First-principles data

1. CuHg2InTeS3 (space group P1): MACE-MPA-0 (machine-learned potential) (remark: without LO-TO splitting) highest zone-center phonon 268 cm-1
2. Pt1 S4 Sn1 (space group P2/m): LDA volume 19 Å³/atom
3. NbCoGe (space group P4/nmm): BEEF-vdW volume 14 Å³/atom
4. ordered ZnSe0.75Te0.25 (space group R3m): B1WC calculated smallest direct gap 1.395 eV
5. AgMg2GaTe4 (space group I-42m): PET-OMat-S (machine-learned potential) lowest optical phonon at the zone centre (negative if imaginary) 37.82 cm⁻¹, mean lattice thermal conductivity at 300 K 2.451 W/(m K), lattice thermal conductivity across the c axis at 300 K 2.451 W/(m K), lattice thermal conductivity along the c axis at 300 K 2.451 W/(m K), mean lattice thermal conductivity at 300 K with a single isotope of each element 2.484 W/(m K)
6. 2H-BaNiO3 (space group P63/mmc), biaxially strained by +1.5% in the (10-10) plane, cell otherwise fixed: optB86b-vdW energy relative to the unstrained cell 3.700 meV/atom, mean in-plane stress, positive in tension 3.467 GPa
7. BaGeAs2O8 (space group C2/m): GGA-PBEsol lowest optical phonon at the zone centre (negative if imaginary) 53.06 cm⁻¹, mean electronic relative permittivity 3.397, long-wavelength refractive index (mean over directions) 1.843
8. VClBr3 (space group Pmn21), at 2 GPa: r²SCAN+D3(BJ) largest spin moment on one atom 0.974 μB
9. ScKF4 (space group P4/mmm): SevenNet-0 (machine-learned potential) bulk modulus 70 GPa
10. Ba1 Cd1 Zn1 (space group C2/m): HSE volume 30 Å³/atom
11. ScZnGaAl (space group Pmmm): GGA-PBEsol lowest optical phonon at the zone centre (negative if imaginary) 127.3 cm⁻¹
12. Au6 Hg2 Pt3 Zn1 (space group Cmm2), (100)-plane biaxial strain: +2%: PET-OMat-S (machine-learned potential) lowest optical phonon at the zone centre (negative if imaginary) 31.95 cm⁻¹
13. Bi4Se3O4 (space group Amm2), -3.6% biaxial strain in the (010) plane: r²SCAN lowest optical phonon at the zone centre (negative if imaginary) 31.48 cm⁻¹
14. ordered MgBiAs0.5P0.5 (space group C2): r²SCAN electron effective mass 0.17 m_e
15. L12 Fe3Ga, (001)-plane biaxial strain: +1%: GGA-PBEsol (remark: without LO-TO splitting) highest zone-center phonon 303 cm-1
16. MgCd3Te4 (space group Amm2): r²SCAN calculated band gap 1.5 eV
17. N5 Ta2 Ti3 (space group P-6m2), lattice fixed to that of Ta2W3N5: r²SCAN mean distance to the nearest neighbour 2.196 Å, mean distance from the Ti site to its 6 nearest neighbours 2.193 Å
18. Cd2 S1 Se4 Te1 Zn4 (space group P1): Stillinger-Weber (force field) shear modulus (Hill average) 32.04 GPa, Young's modulus (Hill average) 82.81 GPa, highest zone-centre vibration of the computed cell 413.2 cm⁻¹, energy of mixing from CdZn2SSe2 and CdZn2TeSe2 in the Cm structure 7.539 meV/atom, Poisson's ratio (Hill average) 0.292, longitudinal speed of sound in a polycrystal 4.510 km/s
19. Cd1 Se1 Sn1 Te1 (space group R3m): LDA formation energy -0.2 eV/atom
20. Hf1 Se2 (space group R-3m): optB88-vdW (remark: without LO-TO splitting) highest zone-center phonon 211 cm-1
21. Bi1 Lu1 O4 (space group P2/c): ωB97X calculated band gap 6.7 eV
22. Y3Ag4InTe8 (space group C2/m): HSE calculated band gap 0.4 eV
23. Pd2 Sc1 Zn2 (space group P-3m1): PET-OMAD-S (machine-learned potential) (remark: doubtful: the cell is unstable against strain in DFT) bulk modulus 108 GPa
24. Heusler FeCo2Ge, [110] axis strained uniaxially by -1.2%: r²SCAN density of states within about 0.2 eV of the Fermi level 0.154 states/eV per atom, mean Fermi velocity 9.805 10⁵ m/s, spin polarisation near the Fermi level 95.36 %, largest spin moment on one atom 3.140 μB, energy relative to the unstrained cell 1.337 meV/atom, uniaxial stress, positive in tension -3.208 GPa